Calculations on Sc3Ni2Al4 (P-6) with r²SCAN yield a modulus of rigidity (G) of 60 GPa and a Young's modulus (Y) of 152 GPa. With r2SCAN+rVV10, we obtain for Cd2ZnTe2Se (P3m1) a modulus of rigidity (G) of 16 GPa and a Young's modulus (Y) of 44 GPa. With r²SCAN, we obtain for RaTa8O14 (Pbam) a modulus of rigidity (G) of 125 GPa and a Young's modulus (Y) of 312 GPa. Calculations on Tc3Co (P6_3/mmc) with r²SCAN yield a modulus of rigidity (G) of 158 GPa and a Young's modulus (Y) of 403 GPa. Calculations on manganocolumbite (manganese niobate) with r2SCAN+U yield a modulus of rigidity (G) of 64 GPa and a Young's modulus (Y) of 169 GPa. Calculations on Ti5Ir (Cmmm) with r²SCAN yield a modulus of rigidity (G) of 52 GPa and a Young's modulus (Y) of 138 GPa. Calculations on ThFe4Co (P-6m2) with r²SCAN yield a modulus of rigidity (G) of 61 GPa and a Young's modulus (Y) of 160 GPa. Calculations on NbMn2 (P63/mmc) with r²SCAN yield a modulus of rigidity (G) of 100 GPa and a Young's modulus (Y) of 232 GPa.